We ran LAK + Boltzmann transport with a constant mean free path on L21 ScNi2Sn (r2SCAN lattice parameters and atomic positions) (remark: the same calculation in r2SCAN missed its lab check) and found that its weak-field ordinary Hall coefficient at 295 K is 2.60 ×10⁻¹⁰ m³/C. When interstitial Cu at the intrinsic stacking fault on (111) in Si [Fd-3m] (charge +1, relative to its lowest site in the bulk) is calculated with r²SCAN (VASP) (remark: not checked against measurements), the segregation energy at a site with 6 silicon neighbours, 0.0 Å from the fault centre is -0.068 eV, the segregation energy at a site with 2 silicon neighbours, 1.6 Å from the fault centre is -0.014 eV, the E_site at d = 1.6 Å from the fault center (next to 6 Si, min. of 2 distinct values) is 0.029 eV, the E_seg (1.6 Å from the fault midplane, coordinated by 6 Si, highest of 2 distinct values) is 0.202 eV, the segregation energy at a site with 6 silicon neighbours, 3.0 Å from the fault centre is 0.016 eV and the segregation energy at a site with 4 silicon neighbours, 4.4 Å from the fault centre is -0.020 eV. When an O atom (bonded to 2 In and 1 Ga; 3.67 Å from the defect) at interstitial H (charge +1; as a hydroxyl; nearest metals Zn at 2.4 Å, In at 2.5 Å, In at 2.8 Å, In at 3.0 Å and In at 3.1 Å) in a-InGaZnO (In:Ga:Zn = 5:1:3) is calculated with LAK on r²SCAN geometries (remark: such values missed their lab check; a learned potential made the glass), the C_Q(¹⁷O) is 4.97 MHz. When the metal atom (of those within 4 Å) whose 1s level changes most at an O vacancy (charge +2) in amorphous In-Ga-Zn oxide (In:Ga:Zn = 2:1:1) is calculated with LAK on r²SCAN geometries (remark: such values missed their lab check; a learned potential made the glass; some sites aren't minima in HSE06; most sites include a lasting rearrangement of the glass), the mean absolute ⁶⁷Zn NQCC (C_Q) across 9 sites where that atom is Zn is 32.2 MHz, the smallest magnitude of C_Q = e²qQ/h for ⁶⁷Zn among 9 sites where the species is Zn is 17.9 MHz, the greatest magnitude of C_Q = e²qQ/h for ⁶⁷Zn among 9 sites where the species is Zn is 61.5 MHz and the 1σ variation over 9 Zn sites in the unsigned ⁶⁷Zn NMR quadrupolar coupling C_Q is 15.6 MHz. We ran ωB97X-D3(BJ) on gaseous MoF5(SH) (name: pentafluoro(sulfanyl)molybdenum) and found that its largest fluorine–molybdenum–sulfur bond angle is 165 °. We ran ωB97M-V//ωB97X-D3(BJ) on the gas-phase ion-pair formation e⁻ + AlEt2Cl → AlEt2⁺ + Cl⁻ + e⁻ (remark: not checked against measurements) and found that its thermodynamic threshold (T = 0 K) is 7.68 eV. When Ru in place of one Pt atom 2.3 Å below the Pt(111) surface is calculated with rev-vdW-DF2, the height of Ru relative to the top atomic plane of the clean surface is -2.31 Å, the off-centre displacement of the ruthenium atom is 0.01 Å, the minimum Ru–Pt interatomic distance is 2.75 Å, the net charge on ruthenium (Bader partitioning) is 0.50 e and the largest atomic displacement in the host lattice is 0.06 Å. We ran r2SCAN on Co diffusion via vacancies in tetragonal TiAl3 (titanium trialuminide) [I4/mmm, #139] (substitutional on the Al site, paired with V_Al) (remark: not checked against measurements; the host rearranges differently round the pair and the lone vacancy) and found that its binding energy of the solute–vacancy pair (positive values mean binding) is 0.25 eV.